Computed values

Within r2SCAN on r2SCAN+rVV10 geometries, 2H-MoSe$_2$ (P63/mmc) containing 2.0×10²¹ cm⁻³ substitutional Cl_Se defects (6.25% of Se sites) (bulk layered crystal, periodic array of neutral dopants, at the undoped r2SCAN+rVV10 lattice, no spin-orbit coupling) (remark: the same calculation in HSE06 missed its lab check) is found to have a calculated energy gap change of the dopant-free host with an equal number of excess electrons in a homogeneous neutralizing background of -0.010 eV.
Within HSE06 on r2SCAN geometries, Si (Fd-3m) with Tl on 1.56% of the Si sites (7.7×10²⁰ cm⁻³) (periodic array of neutral dopants, at the undoped r2SCAN lattice, no spin-orbit coupling) (remark: this method missed its lab check) is found to have a calculated band-gap change ΔE$_g$ for jellium hole doping of the pure host to the same carrier concentration of -0.007 eV, an optical mass of the pristine host at the same hole density with compensating jellium of 0.367 m_e and an unscreened free-carrier plasma energy of the dopant-free host under p-type jellium doping to the same carrier concentration of 1.70 eV.
F-doped In$_2$O$_3$ (Ia-3, 9.5×10²⁰ cm⁻³, 2.08% of O sites substituted) (periodic array of neutral dopants, at the undoped r2SCAN lattice, no spin-orbit coupling) was studied in LAK on r2SCAN geometries (remark: the same calculation in HSE06 missed its lab check), where its calculated energy gap change of the dopant-free host with an equal number of excess electrons in a homogeneous neutralizing background equals -0.006 eV, its optical bandgap increase of the undoped host with as many excess electrons in a homogeneous neutralizing background equals 1.180 eV, its conductivity effective mass of the undoped host with an equal electron concentration in jellium equals 0.392 m_e and its bare plasma frequency ω$_p$ of the dopant-free host with equally many electrons in jellium equals 1.83 eV.
SiGe (space group F-43m) doped with 8.7×10²⁰ cm⁻³ B occupying 3.7% of the Si sublattice (ordered alloy, periodic array of neutral dopants, at the undoped r2SCAN lattice, no spin-orbit coupling) was studied in TASK on r2SCAN geometries (remark: the same calculation in HSE06 missed its lab check), where its calculated band-gap change ΔE$_g$ for jellium hole doping of the pure host to the same carrier concentration equals 0.021 eV, its optical mass of the pristine host at the same hole density with compensating jellium equals 0.302 m_e and its unscreened free-carrier plasma energy of the dopant-free host under p-type jellium doping to the same carrier concentration equals 1.99 eV.
W-substituted InGaZnO$_4$ (R3m, 11.1% of the Zn sublattice, 1.4×10²¹ cm⁻³) (crystal with Ga and Zn in separate layers, periodic array of neutral dopants, at the undoped r2SCAN lattice, site symmetry m, no spin-orbit coupling) was studied in r2SCAN (remark: the same calculation in HSE06 missed its lab check), where its calculated energy gap change of the dopant-free host with an equal number of excess electrons in a homogeneous neutralizing background equals 0.009 eV, its optical bandgap increase of the undoped host with as many excess electrons in a homogeneous neutralizing background equals 1.902 eV, its conductivity effective mass of the undoped host with an equal electron concentration in jellium equals 0.632 m_e and its bare plasma frequency ω$_p$ of the dopant-free host with equally many electrons in jellium equals 2.44 eV.
Within TASK on r2SCAN geometries, β-phase Ga$_2$O$_3$ (C2/m) doped on Ga sites to Sn/(Sn + Ga) = 1.67 at.% (6.3×10²⁰ Sn atoms/cm³) (periodic array of neutral dopants, site beside 6 O, at the undoped r2SCAN lattice, site symmetry m, no spin-orbit coupling) (remark: the same calculation in HSE06 missed its lab check) is found to have a calculated energy gap change of the dopant-free host with an equal number of excess electrons in a homogeneous neutralizing background of -0.024 eV, an optical bandgap increase of the undoped host with as many excess electrons in a homogeneous neutralizing background of 0.761 eV, a conductivity effective mass of the undoped host with an equal electron concentration in jellium of 0.405 m_e and a bare plasma frequency ω$_p$ of the dopant-free host with equally many electrons in jellium of 1.47 eV.
Within HSE06 on r2SCAN geometries, In2O3 (Ia-3) with Si on 6.25% of the In sites (1.9×10²¹ cm⁻³) (periodic array of neutral dopants, site beside 6 O, at the undoped r2SCAN lattice, site symmetry -3, no spin-orbit coupling) (remark: this method missed its lab check; another form is close in energy, and other methods may prefer it) is found to have a calculated energy gap change of the dopant-free host with an equal number of excess electrons in a homogeneous neutralizing background of -0.203 eV, an optical bandgap increase of the undoped host with as many excess electrons in a homogeneous neutralizing background of 1.597 eV, a conductivity effective mass of the undoped host with an equal electron concentration in jellium of 0.428 m_e and a bare plasma frequency ω$_p$ of the dopant-free host with equally many electrons in jellium of 2.48 eV.
Zr-doped In$_2$O$_3$ (Ia-3, 9.5×10²⁰ cm⁻³, 3.12% of In sites substituted) (periodic array of neutral dopants, site beside 6 O, at the undoped r2SCAN lattice, site symmetry 2, no spin-orbit coupling) was studied in LAK on r2SCAN geometries (remark: the same calculation in HSE06 missed its lab check; another form is close in energy, and other methods may prefer it), where its calculated energy gap change of the dopant-free host with an equal number of excess electrons in a homogeneous neutralizing background equals -0.006 eV, its optical bandgap increase of the undoped host with as many excess electrons in a homogeneous neutralizing background equals 1.180 eV, its conductivity effective mass of the undoped host with an equal electron concentration in jellium equals 0.392 m_e and its bare plasma frequency ω$_p$ of the dopant-free host with equally many electrons in jellium equals 1.83 eV.
SiGe (space group F-43m) doped with 7.3×10²⁰ cm⁻³ Tl occupying 3.12% of the Si sublattice (ordered alloy, periodic array of neutral dopants, at the undoped r2SCAN lattice, no spin-orbit coupling) was studied in HSE06 on r2SCAN geometries (remark: this method missed its lab check), where its calculated band-gap change ΔE$_g$ for jellium hole doping of the pure host to the same carrier concentration equals -0.006 eV, its optical mass of the pristine host at the same hole density with compensating jellium equals 0.321 m_e and its unscreened free-carrier plasma energy of the dopant-free host under p-type jellium doping to the same carrier concentration equals 1.77 eV.
Within LAK on r2SCAN geometries, Si (Fd-3m) doped with 0.781 at.% substitutional B (3.9×10²⁰ cm⁻³) (periodic array of neutral dopants, at the undoped r2SCAN lattice, no spin-orbit coupling) (remark: the same calculation in HSE06 missed its lab check) is found to have a calculated band-gap change ΔE$_g$ for jellium hole doping of the pure host to the same carrier concentration of 0.008 eV, an optical mass of the pristine host at the same hole density with compensating jellium of 0.361 m_e and an unscreened free-carrier plasma energy of the dopant-free host under p-type jellium doping to the same carrier concentration of 1.22 eV.
InP (space group F-43m) doped with Cd to 1.2×10²¹ cm⁻³ (6.25% substitution of In) (periodic array of neutral dopants, at the undoped r2SCAN+rVV10 lattice, no spin-orbit coupling) was studied in TASK on r2SCAN geometries (remark: the same calculation in HSE06 missed its lab check), where its calculated band-gap change ΔE$_g$ for jellium hole doping of the pure host to the same carrier concentration equals 0.029 eV, its shift of the absorption edge to higher energy in the dopant-free host with the same number of holes in jellium equals 0.529 eV, its optical mass of the pristine host at the same hole density with compensating jellium equals 0.526 m_e and its unscreened free-carrier plasma energy of the dopant-free host under p-type jellium doping to the same carrier concentration equals 1.79 eV.
Within TASK on r2SCAN geometries, InAs (F-43m) with Te on 6.25% of the As sites (1.1×10²¹ cm⁻³) (periodic array of neutral dopants, at the undoped r2SCAN+rVV10 lattice, no spin-orbit coupling) (remark: the same calculation in HSE06 missed its lab check) is found to have a calculated energy gap change of the dopant-free host with an equal number of excess electrons in a homogeneous neutralizing background of -0.037 eV.
SiGe (space group F-43m) doped with 7.3×10²⁰ cm⁻³ Sb occupying 3.12% of the Ge sublattice (ordered alloy, periodic array of neutral dopants, at the undoped r2SCAN lattice, no spin-orbit coupling) was studied in HSE06 on r2SCAN geometries (remark: this method missed its lab check), where its calculated energy gap change of the dopant-free host with an equal number of excess electrons in a homogeneous neutralizing background equals -0.026 eV, its conductivity effective mass of the undoped host with an equal electron concentration in jellium equals 0.358 m_e and its bare plasma frequency ω$_p$ of the dopant-free host with equally many electrons in jellium equals 1.68 eV.
Within r2SCAN, Ta-doped InGaZnO$_4$ (R3m, 6.25% of In sites, 7.7×10²⁰ cm⁻³) (crystal with Ga and Zn in separate layers, periodic array of neutral dopants, at the undoped r2SCAN lattice, no spin-orbit coupling) (remark: the same calculation in HSE06 missed its lab check) is found to have a calculated energy gap change of the dopant-free host with an equal number of excess electrons in a homogeneous neutralizing background of 0.000 eV, an optical bandgap increase of the undoped host with as many excess electrons in a homogeneous neutralizing background of 1.447 eV, a conductivity effective mass of the undoped host with an equal electron concentration in jellium of 0.497 m_e and a bare plasma frequency ω$_p$ of the dopant-free host with equally many electrons in jellium of 2.06 eV.
SiGe (space group F-43m) doped with 8.7×10²⁰ cm⁻³ Al occupying 3.7% of the Si sublattice (ordered alloy, periodic array of neutral dopants, at the undoped r2SCAN lattice, no spin-orbit coupling) was studied in LAK on r2SCAN geometries (remark: the same calculation in HSE06 missed its lab check), where its calculated band-gap change ΔE$_g$ for jellium hole doping of the pure host to the same carrier concentration equals 0.018 eV, its optical mass of the pristine host at the same hole density with compensating jellium equals 0.343 m_e and its unscreened free-carrier plasma energy of the dopant-free host under p-type jellium doping to the same carrier concentration equals 1.87 eV.
Within r2SCAN, β-phase Ga$_2$O$_3$ (C2/m) doped on Ga sites to Sn/(Sn + Ga) = 2.5 at.% (9.5×10²⁰ Sn atoms/cm³) (periodic array of neutral dopants, site beside 6 O, at the undoped r2SCAN lattice, no spin-orbit coupling) (remark: the same calculation in HSE06 missed its lab check) is found to have a calculated energy gap change of the dopant-free host with an equal number of excess electrons in a homogeneous neutralizing background of -0.012 eV, an optical bandgap increase of the undoped host with as many excess electrons in a homogeneous neutralizing background of 1.039 eV, a conductivity effective mass of the undoped host with an equal electron concentration in jellium of 0.425 m_e and a bare plasma frequency ω$_p$ of the dopant-free host with equally many electrons in jellium of 1.76 eV.